Calculated properties

Calculations on an O atom (bonded to 2 Ga and 1 Zn; 2.33 Å from the defect) at an O vacancy with one H 2.7 Å away (charge -1; as H on metal; the missing O was bonded to 1 In, 1 Ga and 1 Zn; the metals nearest to the vacant site are In at 1.3 Å, Ga at 1.6 Å, Zn at 2.7 Å, In at 3.1 Å and Ga at 3.4 Å) in amorphous InGaZnO₄ cooled from the melt at 270 K/ps with r²SCAN (remark: not checked against measurements; a learned potential made the glass; metals trap two of the electrons, and in HSE06 such forms are almost never as stable as charge +1; without the cell's charged background, about 0.2 eV higher per unit of positive charge; with the core hole its sign may differ) yield an initial-state O 1s core-level binding energy shift relative to the O average in the defect-free film of 0.07 eV and an initial-state chemical shift of the O 1s XPS binding energy from the same atom's defect-free value of -0.31 eV.

Calculations on solute Ta atoms in MoP [P6̄m2] (chemical potentials bounded by the elemental phases or spontaneous vacancy formation, competing compounds not considered) with optB86b-vdW on r2SCAN geometries (remark: not checked against measurements) yield an equilibrium E_a for interstitial diffusion from the ground-state site, Mo-rich of 8.48 eV and an equilibrium E_a for interstitial diffusion from the ground-state site, P-rich of 9.85 eV.

With PBE0-D3(BJ)//ωB97X-D3(BJ), we obtain for the entrance-channel complex of the gas-phase Ta(CH₃)₃Cl₂ + SiH₃N(CH₃)₂ → Ta(N(CH₃)₂)(CH₃)₂Cl₂ + SiH₃CH₃ exchange reaction (in the singlet electronic state) (remark: not checked against measurements) a relative enthalpy ΔH at 298 K (isolated reactants taken as zero) of -10.8 kJ mol⁻¹.

With HSE, we obtain for V_O+H near the interface of Al₂O₃ and As-terminated In₀.₅Ga₀.₅As(001) (depth 2.8 Å into a-Al₂O₃ above interface 1, the upper In₀.₅Ga₀.₅As(001) face with As termination) (remark: one site in one model; one charge is only metastable; the glass itself may hold the carrier; includes a wider rearrangement of the stack; this method missed its lab check) a +1/-1 trap level above the In₀.₅Ga₀.₅As valence band edge of 0.67 eV.